Computed values

DD-PBE0 on HSE06 geometries predicts that a vanadium-for-Si substitution next to an As-for-Si substitution in 4H-silicon carbide (4H polytype, charge +1, spin 1/2, on the hexagonal site of Si and the quasi-cubic site of Si, about Cs symmetry, nucleus: Si with 4 C at 1.87 to 1.89 Å, 3.11 Å from the atom with the most spin, mean of 2 alike) (remark: the isotropic part lacks core polarization) has an isotropic ²⁹Si hyperfine coupling a of -10.9 MHz and an axial ²⁹Si hyperfine coupling b (A∥ = a + 2b) of -0.79 MHz.
r²SCAN on HSE06 geometries gives the Sn_Si-Pt_Si complex in silicon-I (charge -1, spin 1/2, about C1 symmetry, nucleus: Si with 1 Pt at 2.31 Å and 3 Si at 2.32 to 2.38 Å, 2.31 Å from the atom with the most spin) (remark: sensitive to the k-mesh; rough, as it's sensitive to the k-mesh; the isotropic part lacks core polarization) an isotropic ²⁹Si hyperfine coupling a of -72.1 MHz and an axial ²⁹Si hyperfine coupling b (A∥ = a + 2b) of -14.4 MHz.
PBEsol on HSE06 geometries predicts that the Cd_Si defect in quartz (silica) (space group P3221, No. 154) (charge +1, spin 3/2, about C1 symmetry, nucleus: Si with 4 O at 1.59 to 1.66 Å, 3.78 Å from the atom with the most spin) (remark: a lower, rearranged state exists; the isotropic part lacks core polarization) has an isotropic ²⁹Si hyperfine coupling a of 9.19 MHz and an axial ²⁹Si hyperfine coupling b (A∥ = a + 2b) of -0.36 MHz.
PBEsol on HSE06 geometries gives the Se_N defect in β-silicon nitride (charge +2, spin 1/2, on the N site with 3 Si at a mean 1.73 Å, about C3h symmetry, nucleus: Si with 4 N at 1.72 to 1.74 Å, 4.4 Å from the atom with the most spin, mean of 6 alike) (remark: the isotropic part lacks core polarization) an isotropic ²⁹Si hyperfine coupling a of 0.42 MHz and an axial ²⁹Si hyperfine coupling b (A∥ = a + 2b) of -0.12 MHz.
HSE06 gives the Tc_Si defect in zinc-blende Si0.5Ge0.5 (space group F-43m, No. 216) (an ordered alloy, charge 0, spin 1/2, about D2d symmetry, nucleus: Si with 4 Ge at 2.40 to 2.41 Å, 3.93 Å from the atom with the most spin, mean of 4 alike) (remark: the isotropic part lacks core polarization) an isotropic ²⁹Si hyperfine coupling a of -24.6 MHz and an axial ²⁹Si hyperfine coupling b (A∥ = a + 2b) of -2.28 MHz.
DD-PBE0 on HSE06 geometries gives a vanadium-for-Si substitution in sinoite (disilicon dinitride oxide) (charge -2, spin 3/2, about C1 symmetry, nucleus: Si with 1 O at 1.64 Å and 3 N at 1.65 to 1.75 Å, 3.1 Å from the atom with the most spin) (remark: the isotropic part lacks core polarization) an isotropic ²⁹Si hyperfine coupling a of -8.66 MHz and an axial ²⁹Si hyperfine coupling b (A∥ = a + 2b) of -0.60 MHz.